DFT results

Calculations on Cs2SrPbF6 [Fm-3m] with DFT (PBEsol) yield a shear sound speed (polycrystalline) of 1.968 km/s and a θD from elastic constants of 235.0 K.